Simulation summary

Within PBEsol, BaPtAs [P-6m2] is found to have a logarithmic average phonon frequency ω_log with spin-orbit coupling of 8.6 meV, a defect-free London length λL with spin-orbit effects included of 64 nm, a coherence length ξ of the defect-free superconductor with spin-orbit interaction of 62 nm, a Fermi-surface variation of the superconducting energy gap Δ, spin-orbit interaction included of 44 % and a λep⟨(ħω)²⟩ including spin–orbit effects of 102 meV².
KHg2Tl2 [I4/mmm] was studied in PBEsol, where its logarithmic average phonon frequency ω_log with spin-orbit coupling equals 2.8 meV, its defect-free London length λL with spin-orbit effects included equals 69 nm, its coherence length ξ of the defect-free superconductor with spin-orbit interaction equals 99 nm, its Fermi-surface variation of the superconducting energy gap Δ, spin-orbit interaction included equals 39 % and its λep⟨(ħω)²⟩ including spin–orbit effects equals 26 meV².
TaNb [Pm-3m] was studied in PBEsol, where its logarithmic average phonon frequency ω_log with spin-orbit coupling equals 13.4 meV, its defect-free London length λL with spin-orbit effects included equals 32 nm, its coherence length ξ of the defect-free superconductor with spin-orbit interaction equals 35 nm, its Fermi-surface variation of the superconducting energy gap Δ, spin-orbit interaction included equals 22 % and its λep⟨(ħω)²⟩ including spin–orbit effects equals 274 meV².
Li2AgPb [F-43m] was studied in PBEsol, where its logarithmic average phonon frequency ω_log with spin-orbit coupling equals 8.3 meV, its defect-free London length λL with spin-orbit effects included equals 42 nm, its coherence length ξ of the defect-free superconductor with spin-orbit interaction equals 1900 nm and its λep⟨(ħω)²⟩ including spin–orbit effects equals 139 meV².